crystal & symmetry & system & functional & result \\
\hline
BeCdHgSe$_3$ & P3m1, no. 156 & -1% biaxial strain in the (0001) plane & HSE06 & volume 25 Å³ per atom \\
C$_{18}$H$_{16}$Cl$_2$N$_4$O$_2$Te$_2$ & P$\bar{1}$, no. 2 & - & HSE06+D3 & calculated band gap 2.3 eV \\
Y$_2$FeAu & P4/mmm, no. 123 & +0.75% biaxial strain in the (001) plane & HSE06 & calculated band gap 0.0 eV \\
Ti5W3CN3 & Imm2 & at 8 GPa & r2SCAN & calculated band gap 0.0 eV \\